Computed values

LDA predicts that the Fe3PtNi2 (100) surface [Cmmm] (slab thickness = 7.2 Å) has a work function Φ of 4.8 eV. PBEsol predicts that gold substituting for cobalt (Au(Co)) in BaLa2Co [R3m] (1 of 7 replaced) has a DOS near EF (about ±0.4 eV) of 1.148 states/eV per atom. PBEsol predicts that Ni4InSb [Cmcm] has a DOS near EF (about ±0.4 eV) of 0.654 states/eV per atom. HSE06 gives LaNiBi [F-43m] a calculated minimum vertical band gap of 1.437 eV and a directional harmonic mean hole mass ⟨1/mh*⟩⁻¹ of 0.169 mₑ. WC predicts that the Sr2PdAuIn4 (010) surface [Amm2] (slab thickness = 11.4 Å) (remark: doubtful: it includes the strain energy of another functional's geometry) has a γ_surf of 0.9 J/m2. BEEF-vdW gives Hf2MoPtSi2 [Pmn2_1] (remark: doubtful: it includes the strain energy of another functional's geometry) a ΔEf of -0.8 eV/atom. r2SCAN+D3(BJ) predicts that phosphorus substituting for selenium (P(Se)) (site 2 of 5) in Pt5SSe5Te4 [P3m1] (1 of 15 replaced) has a substitutional energy of 0.2 eV. r2SCAN+rVV10 gives the Sr3CoC3N3 (0001) surface [P6_3/m] (slab thickness = 5.3 Å) a calculated minimum vertical band gap of 0.851 eV.